First-principles data

| Compound | Space group | System | Functional | Remark | Result |
|---|---|---|---|---|---|
| Ir2Ni4In2C | P4/mmm | - | r2SCAN meta-GGA | doubtful: the average over energy may be far from the value at the Fermi level itself, and can even change the other way | density of states within about 0.4 eV of the Fermi level 0.478 states/eV per atom |
| monoclinic In7FeSe8 | Cm | far pair | PET-OMat-S+D3(BJ) (machine-learned potential) | - | interaction energy of the pair (negative for attraction) -0.076 eV |
| TlSe-type InGaTe2 | - | indium-site palladium (Pd_In), 25% Pd | r2SCAN meta-GGA | doubtful: the cell's symmetry or starting geometry may have kept it from a lower structure | lattice constant a 8.247 Å; lattice constant c 6.716 Å; mean distance from the doped site to its 10 nearest neighbours 3.363 Å; change in volume per atom -7.692 % |
| orthorhombic HfZrSe10 | Amm2 | - | r2SCAN+D3(BJ) | - | formation energy -0.77 eV/atom |
| rhombohedral TlCrC2O6 | R-3 | neutral vacancy on the oxygen sublattice (V_O), 30-atom cell, from the pure elements | vdW-DF-C09 | doubtful: it includes the strain energy of another functional's geometry | formation energy 4.44 eV |
| monoclinic Au4Cu3Zn | C2/m | copper-site nickel (Ni_Cu) (next to 8 Au and 4 Zn), 1 in 12 | HSE06 hybrid DFT | - | density of states within about 0.4 eV of the Fermi level 0.258 states/eV per atom |
| orthorhombic Fe5Co6Al(001) surface | Immm | 6.0 Å film | HSE06 hybrid DFT | doubtful: it includes the strain energy of another functional's geometry | surface energy 2.74 J/m2 |
| trigonal Ba2H3I(11-20) surface | P-3m1 | 8.9 Å film | WC | - | ionization potential 3.87 eV |